Simulation summary

r²SCAN run on CoPtSi2, slab cut parallel to the (010) plane, with a thickness of about 12 Å, orientation given in the ordered crystal's own axes finished: DOS near E_F (about ±0.2 eV) = 0.285 states/eV per atom
GGA-PBE run on NbMn in R-3m, rhombohedral, (10-10) surface, 4.3 Å thick film (remark: doubtful) finished: work function = 3.94 eV